DFT results

| compound | system | theory | remark | result |
|---|---|---|---|---|
| Si in place of one Mo atom 3.1 Å below the Si-terminated tetragonal MoSi2(112) surface | - | BEEF-vdW on rescaled rev-vdW-DF2 geometries | the same calculation in rev-vdW-DF2 missed its lab check on pure metals | ΔE_sub (Si from Si(s), Mo to Mo(s)) 3.44 eV; impurity segregation energy, E(this site) − E(same site type 5.0 Å deep) -0.72 eV |
| substitutional Al impurity at a lattice site 2.1 Å beneath the (0001) surface of Ru | - | r2SCAN+rVV10 on rescaled rev-vdW-DF2 geometries | the same calculation in rev-vdW-DF2 missed its lab check on pure metals | ΔE_sub (Al from Al(s), Ru to Ru(s)) -0.93 eV; impurity segregation energy, E(this site) − E(same site type 4.2 Å deep) -0.28 eV |
| As in place of one Mo atom 5.2 Å below the Mo(111) surface | - | BEEF-vdW on rescaled rev-vdW-DF2 geometries | the same calculation in rev-vdW-DF2 missed its lab check on pure metals | formation energy of substitutional As at the Mo site relative to AsH3(g) − 3/2 H2(g) and Mo(s) 0.01 eV |
| substitutional Ir on the Ni site in amorphous Ni50Ta50 | mean over sites | RPBE on r2SCAN geometries | not checked against measurements; a learned potential made the glass; only 2 sites gave a value | substitutional defect formation energy (bulk Ir and bulk Ni reservoirs) -0.54 eV |
| Al in place of one Si atom 5.1 Å below the Si-terminated C49-TiSi2(021) surface | axes a < c < b | RPBE on rescaled rev-vdW-DF2 geometries | the same calculation in rev-vdW-DF2 missed its lab check on pure metals; the real surface would probably be partly covered by its own adatoms | ΔE_sub (Al from Al(s), Si to Si(s)) 0.14 eV |
| one Ru atom filling a single Ni vacancy 4.0 Å beneath the Ni/Si-terminated (111) facet of NiSi | axes b < a < c | r2SCAN+rVV10 on rescaled rev-vdW-DF2 geometries | the same calculation in rev-vdW-DF2 missed its lab check on pure metals | Ru_Ni defect formation energy (μ_Ru from solid Ru, μ_Ni from ferromagnetic bulk Ni) 0.04 eV |
| substitutional Ni impurity at a lattice site 5.2 Å beneath the (110) surface of Rh | - | RPBE on rescaled rev-vdW-DF2 geometries | the same calculation in rev-vdW-DF2 missed its lab check on pure metals | energy change on replacing one Rh with Ni (solid Rh and ferromagnetic solid Ni reservoirs) 0.12 eV |
| W in place of one Nb atom 1.2 Å below the Si-terminated NbSi2(10-12) surface | - | BEEF-vdW on rescaled rev-vdW-DF2 geometries | the same calculation in rev-vdW-DF2 missed its lab check on pure metals | ΔE_sub (W from W(s), Nb to Nb(s)) 0.72 eV; impurity segregation energy, E(this site) − E(same site type 4.1 Å deep) 0.01 eV |